First-principles data

formula & case & theory & remark & result \\
\hline
amorphous Al2O3 with 7.2 OH per nm² & reaction MeSH → SMe* + H* (by S-H scission; MeSH = methanethiol), 1.11 nm² cell, gas at 10 Pa & transition-state theory on rev-vdW-DF2//r2SCAN+rVV10 & this method missed its lab check on sticking probabilities; one patch of a glass that a learned potential made; the product can fall back, so it assumes a further step that takes 1 s; the slab has a lower form; with estimated vibrations & log10 of the net rate per site in s⁻¹ at 150 °C, ignoring competing reactions -9.0; log10 of the net rate per site in s⁻¹ at 250 °C, ignoring competing reactions -9.6; log10 of the net rate per site in s⁻¹ at 350 °C, ignoring competing reactions -10.0; log10 of the net rate per site in s⁻¹ at 450 °C, ignoring competing reactions -10.3 \\
reaction Pt(CH3)2(CO)2(g) + SiH4(g) → PtSi(s) + 2 CO(g) + 2 H2(g) + 2 CH3(g) & - & rev-vdW-DF2 & this method missed its lab check, putting depositions too far uphill & ZPE-uncorrected reaction energy (electronic energies only) 2.63 eV; free energy change of the reaction at 200 °C, 1 bar of each gas -0.20 eV; free energy change of the reaction at 300 °C, 1 bar of each gas -0.71 eV; free energy change of the reaction at 400 °C, 1 bar of each gas -1.22 eV \\
m-HfO$_2$ (001) slab in vacuum (P21/c, 6 cation layers) & 2×1 cell, bare, doped with 1 Ti for Hf per 53 Å² cell, dopants in the second cation layer & one-shot HSE06 on r2SCAN+rVV10 orbitals and geometries & the same calculation in r2SCAN+rVV10 missed its lab check & energy change on moving Ti from the slab centre to this site (negative if favourable) -0.170 eV per Ti \\
a free-standing (-111) film of 5 cation layers cut from monoclinic (P21/c) ZrO2 & with 1 HCl taken up on each face per 44 Å² cell & LDA on r2SCAN+rVV10 geometries & not checked against measurements; sensitive to the arrangement of H & abs. face-to-face vacuum-level offset 0.00 eV \\